DFT results

formula  space group  theory  calculated lowest direct bandgap [eV]
Bi3SbSe2Te4  R3m, No. 160  HISS  1.018